BaRu2Ge2 (Fddd) by DFT (PBEsol) -> density of states within about 0.4 eV of the Fermi level 0.352 states/eV per atom
YCoAl5 (P4/mmm, #123) by DFT (LDA) -> density of states within about 0.4 eV of the Fermi level 0.316 states/eV per atom
Pd5Au2Al (I4/mmm, #139) by hybrid DFT (HSE06) -> density of states within about 0.4 eV of the Fermi level 0.440 states/eV per atom
Pt2PdGe (Fmmm), Cu substituting for Pt (13-fold site), 1 in 16 by HISS -> density of states within about 0.4 eV of the Fermi level 0.197 states/eV per atom
Zr3PdZn2 (P4/mmm) by hybrid DFT (HSE06) -> density of states within about 0.4 eV of the Fermi level 0.628 states/eV per atom
Al4Ti3C6 (R-3m), Hf substituting for Ti (site 2 of 2), 1 in 12 by MS-PBEl -> density of states within about 0.4 eV of the Fermi level 0.154 states/eV per atom
Au4Ag (I4/m), Zn substituting for Ag, 16.7% Zn by DFT (r2SCAN) -> density of states within about 0.4 eV of the Fermi level 0.261 states/eV per atom
Cu3AsS4 (I-42m), Au substituting for As, 1 in 4 by DFT (r2SCAN) -> density of states within about 0.4 eV of the Fermi level 0.376 states/eV per atom
NbSi7C8 (P-4m2, #115) by DFT (LDA) -> density of states within about 0.4 eV of the Fermi level 0.264 states/eV per atom
rutile VO2 by rev-vdW-DF2 -> density of states within about 0.4 eV of the Fermi level 0.574 states/eV per atom, spin polarisation near the Fermi level 73.85 %, largest spin moment on one atom 1.016 μB
SrRhPdP2 (I-4m2, #119), In atom occupying a Pd lattice site, 1/5 substitution by r²SCAN+SOC -> density of states within about 0.4 eV of the Fermi level 0.501 states/eV per atom
Ca2RuIr3Si4 (P-4m2, #115) by DFT (LDA) -> density of states within about 0.4 eV of the Fermi level 0.460 states/eV per atom